DFT results

RPBE run on an N dangling bond (backed by two Ga and one Al) near the interface of Si3N4 on the polar faces of Al0.25Ga0.75N, 0.8 Å into the Al0.25Ga0.75N from interface 2, the N face, (000-1), of Al0.25Ga0.75N against Si3N4, total charge 0, reaction: N-H + H′2 → N-H′ + HH′ (remark: one path at one site in one model; more than one step, with one saddle converged; not checked against measurements) finished: energy of the transition state with respect to a lone neutral passivated site and a free H2 molecule = 2.01 eV